First-principles data

alpha-lithium antimonide / PBEsol / harmonic mean of the directional hole effective masses 0.439 m_0
2H-silver gallium oxide / WC (remark: doubtful) / harmonic mean of the directional hole effective masses 1.493 m_0